Simulation summary

HSE06//r2SCAN+rVV10 predicts that SrO-ended tetragonal SrTiO₃(001) after HCl adsorption at 5.0 per nm² on the bare surface (in-plane supercell area: 1.21 nm2) (remark: a rebuilt layer, which a real surface needn't reach) has an E_HOMO of the slab's top half (vs. vacuum level) of -7.20 eV and a LUMO level of the upper half of the slab relative to vacuum of -3.61 eV.
r2SCAN+rVV10 gives the clean GaAs(110) surface after uptake of 2.2 O atoms/nm² (in-plane supercell area: 1.35 nm2) (remark: a rebuilt layer, which a real surface needn't reach; this method missed its lab check on level shifts) an E_HOMO of the slab's top half (vs. vacuum level) of -5.07 eV and a LUMO level of the upper half of the slab relative to vacuum of -3.86 eV.
r2SCAN+rVV10 gives hydroxylated α-Al2O3(1-102), with 4.1 terminal OH and 4.1 bridging OH per nm², after adsorbing 6.6 HF per nm² (in-plane supercell area: 1.22 nm2) (remark: a rebuilt layer, which a real surface needn't reach; the starting surface has a lower form) an E_HOMO of the slab's top half (vs. vacuum level) of -6.71 eV and a LUMO level of the upper half of the slab relative to vacuum of -0.89 eV.
HSE06//r2SCAN+rVV10 predicts that initially bare rutile SnO2(110), after replacing 7.0 O per nm² by S (in-plane supercell area: 1.29 nm2) (remark: sensitive to the slab's thickness) has an E_HOMO of the slab's top half (vs. vacuum level) of -6.67 eV and a LUMO level of the upper half of the slab relative to vacuum of -4.82 eV.